crystal	system	theory	remark	ΔE‡ relative to the separated reactants [eV]
clean (0001) facet of Ru	reaction [C4H9S]* + TiBr4 → Br* + [C4H9S]TiBr3 at a full inhibitor layer of butanethiol (bound by BuSH → C4H9S* + ½ H2; 5.7 per nm²), 1.57 nm² periodic slab model	optB88-vdW//r2SCAN+rVV10	not checked against measurements; from a constrained structure, not a true saddle; the top may be a constrained point on the way into the layer	2.31